Computed values

Task: estimate the DFT-r2SCAN result for lithium zinc germanate (Li2ZnGeO4) (Pmn2_1, #31) (at 300 K).
Answer: median velocity of phonons carrying heat along the worst-conducting direction 2.2 km/s and τ_median of heat carriers along the axis of smallest κ 31 ps

Q: What does DFT-r2SCAN give for AgTiTeO6 (C2/c, #15) (at 600 K)?
A: The median velocity of phonons carrying heat along the worst-conducting direction is 1.4 km/s and the τ_median of heat carriers along the axis of smallest κ is 7.4 ps.

Q: What does r2SCAN+rVV10 give for GaS (R3m) (at 300 K)?
A: The median heat-carrier speed in the most thermally conductive direction is 2.2 km/s and the median lifetime of the phonons responsible for heat conduction along the easiest heat-flow direction is 40 ps.

Task: estimate the DFT-r2SCAN result for Sr4MgSi2N6 (Fddd) (at 300 K).
Answer: median heat-carrier speed in the most thermally conductive direction 3.0 km/s and median lifetime of the phonons responsible for heat conduction along the easiest heat-flow direction 1.1 ps

Q: What does r2SCAN+rVV10 give for chromium antimony triselenide (CrSbSe3) (Pnma, #62) (at 300 K)?
A: The median velocity of phonons carrying heat along the worst-conducting direction is 1.3 km/s and the τ_median of heat carriers along the axis of smallest κ is 24 ps.

Q: What does DFT-r2SCAN give for praseodymium oxytelluride (Pr2O2Te) (I4/mmm, #139) (at 600 K)?
A: The median velocity of phonons carrying heat along the worst-conducting direction is 1.8 km/s and the τ_median of heat carriers along the axis of smallest κ is 6.8 ps.

Q: What does r2SCAN+rVV10 give for Ca3AlSb3 (Pnma, #62) (at 300 K)?
A: The median velocity of phonons carrying heat along the worst-conducting direction is 1.7 km/s and the τ_median of heat carriers along the axis of smallest κ is 15 ps.

Q: What does r2SCAN+U give for AgCrOF4 (P-1, #2) (at 300 K)?
A: The median heat-carrier speed in the most thermally conductive direction is 2.5 km/s and the median lifetime of the phonons responsible for heat conduction along the easiest heat-flow direction is 2.2 ps.

Task: estimate the DFT-r2SCAN result for La4O4SeS2 (Amm2, #38) (at 300 K).
Answer: median velocity of phonons carrying heat along the worst-conducting direction 1.9 km/s and τ_median of heat carriers along the axis of smallest κ 27 ps

Task: estimate the r2SCAN+U result for BaCoNb2O8 (P-1, #2) (at 300 K).
Answer: median heat-carrier speed in the most thermally conductive direction 1.7 km/s and median lifetime of the phonons responsible for heat conduction along the easiest heat-flow direction 1.6 ps

Task: estimate the r2SCAN+rVV10 result for Al5Sb3Te3 (Pmm2, #25) (at 600 K).
Answer: median velocity of phonons carrying heat along the worst-conducting direction 1.2 km/s and τ_median of heat carriers along the axis of smallest κ 16 ps

Q: What does r2SCAN+rVV10 give for tungsten sulfoselenide (WSeS) (P-3m1, #164) (at 600 K)?
A: The median velocity of phonons carrying heat along the worst-conducting direction is 1.3 km/s and the τ_median of heat carriers along the axis of smallest κ is 93 ps.

Task: estimate the DFT-r2SCAN result for GaCrS3 (Pnma, #62) (at 600 K).
Answer: median heat-carrier speed in the most thermally conductive direction 2.3 km/s and median lifetime of the phonons responsible for heat conduction along the easiest heat-flow direction 13 ps

Q: What does DFT-r2SCAN give for Sr2InGaS5 (Cmc2_1, #36) (at 300 K)?
A: The median heat-carrier speed in the most thermally conductive direction is 1.6 km/s and the median lifetime of the phonons responsible for heat conduction along the easiest heat-flow direction is 2.7 ps.

Task: estimate the r2SCAN+rVV10 result for ZrSeS (P2_1/m, #11) (at 300 K).
Answer: median velocity of phonons carrying heat along the worst-conducting direction 1.6 km/s and τ_median of heat carriers along the axis of smallest κ 57 ps

Task: estimate the DFT-r2SCAN result for FrLaF4 (Pnma, #62) (at 300 K).
Answer: median velocity of phonons carrying heat along the worst-conducting direction 1.6 km/s and τ_median of heat carriers along the axis of smallest κ 20 ps

Task: estimate the r2SCAN+rVV10 result for PtGeS4 (C2/m, #12) (at 600 K).
Answer: median heat-carrier speed in the most thermally conductive direction 2.9 km/s and median lifetime of the phonons responsible for heat conduction along the easiest heat-flow direction 8.9 ps

Task: estimate the r2SCAN+rVV10 result for HfSeS (P3m1, #156) (at 300 K).
Answer: median velocity of phonons carrying heat along the worst-conducting direction 1.3 km/s and τ_median of heat carriers along the axis of smallest κ 90 ps

Task: estimate the r2SCAN+rVV10 result for gallium selenide (GaSe) (C2/m, #12) (at 300 K).
Answer: median heat-carrier speed in the most thermally conductive direction 1.6 km/s and median lifetime of the phonons responsible for heat conduction along the easiest heat-flow direction 27 ps

Task: estimate the DFT-r2SCAN result for Mg2RhIrO8 (Cmmm, #65) (at 300 K).
Answer: median velocity of phonons carrying heat along the worst-conducting direction 2.4 km/s and τ_median of heat carriers along the axis of smallest κ 17 ps

Q: What does r2SCAN+rVV10 give for claudetite I (arsenic(III) oxide) (at 300 K)?
A: The median heat-carrier speed in the most thermally conductive direction is 1.7 km/s and the median lifetime of the phonons responsible for heat conduction along the easiest heat-flow direction is 6.3 ps.

Q: What does r2SCAN+rVV10 give for AlSbSe4 (C2/m, #12) (at 300 K)?
A: The median velocity of phonons carrying heat along the worst-conducting direction is 1.2 km/s and the τ_median of heat carriers along the axis of smallest κ is 61 ps.

Task: estimate the r2SCAN+rVV10 result for ordered W0.25Mo0.75Se2 (P-6m2, #187) (at 300 K).
Answer: median heat-carrier speed in the most thermally conductive direction 2.4 km/s and median lifetime of the phonons responsible for heat conduction along the easiest heat-flow direction 37 ps

Task: estimate the r2SCAN+rVV10 result for BaGdCuSe3 (Cmcm, #63) (at 600 K).
Answer: median heat-carrier speed in the most thermally conductive direction 1.6 km/s and median lifetime of the phonons responsible for heat conduction along the easiest heat-flow direction 5.1 ps